{"formula": "Bi1 Ga1 Sb2 Se6", "case": "2D sheet", "xc": "HSEsol", "remark": "doubtful", "ionization energy [eV]": 5.72}
{"formula": "Sc5 Sn1 Te5", "sg": "C2/m", "case": "(100) slab, 12.2 Å film", "xc": "DFT (r2SCAN)", "calculated band gap [eV]": 0.00}
{"formula": "In1 Se3 Y1", "sg": "R3c", "case": "(11-20) slab, 14.1 Å film", "xc": "DFT-PBEsol", "average nearest-neighbor distance [angstrom]": 2.670, "slab thickness between the outermost nuclei [angstrom]": 13.48, "minimum interatomic distance [angstrom]": 2.513}
{"formula": "Cd5 Hg2 S8 Zn1", "sg": "Cm", "case": "neutral Zn-on-Hg antisite defect (site 2 of 2), 48-atom cell, from the pure elements", "xc": "DFT-PBEsol", "defect formation energy [eV]": -1.16}
{"formula": "Ag1 Al1 S2", "sg": "Pna2₁", "case": "(100) slab, 9.9 Å film", "xc": "hybrid DFT (HSE06)", "average nearest-neighbor distance [angstrom]": 2.277, "slab thickness between the outermost nuclei [angstrom]": 8.395, "minimum interatomic distance [angstrom]": 2.168}
{"formula": "Al3 Cu1 La2 Zn4", "sg": "P-4m2", "xc": "DFT-PBEsol", "DOS near EF (about ±0.4 eV) [states/eV per atom]": 0.495, "polycrystalline shear modulus in the Voigt-Reuss-Hill approximation [GPa]": 41.59, "polycrystalline Young's modulus (Hill) [GPa]": 106.6, "C11 [GPa]": 142.0, "C12 [GPa]": 34.41, "C13 [GPa]": 65.11}
{"formula": "Sc7 Y1", "sg": "Fm-3m", "xc": "hybrid DFT (HSE06)", "DOS near EF (about ±0.4 eV) [states/eV per atom]": 1.418}
{"formula": "C15 RbBi₂", "case": "neutral Ar interstitial, 24-atom cell", "xc": "DFT-PBEsol", "remark": "doubtful: the k-mesh, or the interpolation on it, may be too coarse", "DOS near EF (about ±0.4 eV) [states/eV per atom]": 0.316}
{"formula": "Ti3 W1", "sg": "Cmcm", "xc": "PET-OMat-S (machine-learned potential)", "atomic volume [Å3/atom]": 16.6}
{"formula": "Heusler NbRu₂Al", "case": "Ag on the Nb site, 1 in 8", "xc": "DFT (r2SCAN)", "energy of substitution [eV]": 3.53}
{"formula": "As2 Bi2 Hf3 Zr1", "sg": "P3m1", "xc": "DFT (r2SCAN)", "E_form [eV/atom]": -0.79}
{"formula": "Al1 Nb14 Ti1", "sg": "P4/mmm", "case": "neutral Ti-on-Nb antisite defect (site 2 of 5), 32-atom cell, from the pure elements", "xc": "MS1", "remark": "doubtful: it includes the strain energy of another functional's geometry", "defect formation energy [eV]": 0.13}
{"formula": "Ge3 Ni2 Sc1", "sg": "I4/mmm", "xc": "DFT (LDA)", "DOS near EF (about ±0.4 eV) [states/eV per atom]": 0.524}
{"formula": "O4 Sr1 W1", "sg": "C2/c", "case": "Ti on the Sr site, 1 in 4", "xc": "DFT-PBEsol", "total magnetic moment per cell [Bohr magnetons]": 1.999}
{"formula": "Rh3 Y7", "sg": "P6₃mc", "case": "Zr on the Y site (site 1 of 3), 1 in 28", "xc": "DFT (r2SCAN)", "lattice parameter a [angstrom]": 9.779, "lattice constant c [angstrom]": 6.232, "mean dopant-site bond length (CN = 3) [angstrom]": 2.677, "per-atom volume change ΔV/V0 [%]": -0.755}
{"formula": "Sr3Au9Ag2", "sg": "C2/m", "xc": "hybrid DFT (HSE06)", "DOS near EF (about ±0.4 eV) [states/eV per atom]": 0.236}
{"formula": "Ag1 Hg2 I5", "sg": "P1", "case": "neutral vacancy on the Ag sublattice, 32-atom cell, from the pure elements", "xc": "MS0", "remark": "doubtful: it includes the strain energy of another functional's geometry", "defect formation energy [eV]": 1.05}
{"formula": "La3Zn8In3", "sg": "C2/m", "case": "Mg substituting for In (8-fold site), 1 in 6", "xc": "DFT (r2SCAN)", "DOS near EF (about ±0.4 eV) [states/eV per atom]": 0.481}
{"formula": "La1 Sn6 V6", "sg": "P6/mmm", "case": "(10-11) slab, 12.7 Å film", "xc": "DFT-PBEsol", "average nearest-neighbor distance [angstrom]": 2.651, "slab thickness between the outermost nuclei [angstrom]": 11.77, "minimum interatomic distance [angstrom]": 2.372}
{"formula": "Al1 Hf1 Pd6", "sg": "P4/mmm", "case": "Ni on the Pd site (next to 4 Hf and 8 Pd), 1 in 24", "xc": "BEEF-vdW", "DOS near EF (about ±0.4 eV) [states/eV per atom]": 0.463}
{"formula": "Ag8 P2 Sb1", "sg": "C2/m", "xc": "DFT (r2SCAN)", "atomic volume [Å3/atom]": 18.9}
{"formula": "Si5 Sr3", "sg": "P31m", "case": "neutral vacancy on the Si sublattice (3-fold site), 48-atom cell, Si-rich", "xc": "DFT (r2SCAN)", "remark": "doubtful", "defect formation energy [eV]": 1.98}
{"formula": "In3 Ti4", "sg": "P6₃/m", "xc": "DFT-PBEsol", "lowest zone-centre optic mode frequency (negative when imaginary) [cm-1]": 85.71}
{"formula": "Al3 Pt2", "sg": "P-3m1", "case": "vanadium on the Al site (11-fold site), 1 in 27", "xc": "DFT (LDA)", "DOS near EF (about ±0.4 eV) [states/eV per atom]": 0.257, "spin polarization around the Fermi energy [%]": 18.05, "total magnetic moment per cell [Bohr magnetons]": 1.166, "largest local spin magnetic moment μ_spin [Bohr magnetons]": 1.098}